When GaN (gallium(III) nitride) (space group P6_3/mmc) is calculated with HSE06@PBE, the calculated smallest direct gap is 2.822 eV. Experiment gives GaN (P63mc) a band gap of 3.36 eV (300 K, direct).
When an atomically thin sheet of GeS (germanium monosulfide) (uniaxially strained in-plane by -0.8%, normal to a shortest lattice vector) is calculated with PBEsol, the calculated smallest direct gap is 1.349 eV.